Simulation summary

compound, space group, case, theory, remark, result
Cs2Cd2F4BrCl, #107, with the lattice vectors of Rb2Cd2F4BrCl, Hartree-Fock, -, computed VBM–CBM gap 12.0 eV
RuSi2, #225, -, DFT-r2SCAN, -, density 5.843 g/cm³; nearest-neighbor distance averaged over all atoms 2.439 Å; a-axis length 5.633 Å; mean distance between the ruthenium site and the 8 closest atoms 2.439 Å
ordered BeTe0.25S0.75, #6, -, r2SCAN+D3(BJ), -, heat of formation -0.9 eV atom⁻¹
SrGeV2O8, #147, -, CAM-B3LYP+SOC, -, computed lowest direct band-gap energy E_dir 8.089 eV
NiAuPb2, P-3m1, -3.6% biaxial strain in the (10-10) plane, PET-MAD-S 1.6 (machine-learned potential), -, atomic volume 21 A^3/atom
SiTe2, #72, biaxially strained by -1.5% in the (001) plane, DFT (LDA), -, atomic volume 30 A^3/atom
ordered Cd0.8Zn0.2Te, #119, -, DFT-PBEsol, -, Debye temperature from elastic constants 170.2 K
NaCaCdP, #216, -, DFT-HSE06, -, atomic volume 23 A^3/atom
AlAg2, #139, -, PET-OMAD-S (machine-learned potential), -, min. optical phonon freq. at Γ (imag. as negative) 126.3 cm⁻¹
Sr2Ag2Al, #71, -, HSE12s, -, density of electronic states g(E) within roughly 0.2 eV on either side of the Fermi level 0.472 states/eV per atom
Cs2BaMnBr6, #164, with the lattice vectors of Cs2SrMnBr6, DFT-PBEsol, -, maximum site-projected spin moment 4.464 μB
YMn2Ga2, #139, -, BEEF-vdW, not the ground state, density of electronic states g(E) within roughly 0.2 eV on either side of the Fermi level 0.922 states/eV per atom; electron spin polarization in an energy window around E_F -41.18 %; maximum site-projected spin moment 2.809 μB